Simulation summary

DFT-PBE run on NbTi3Si2Ge2 (space group Pm, monoclinic), biaxial ε_∥ = -1.5%, (001) plane finished: average volume per atom = 15.5 Å3/atom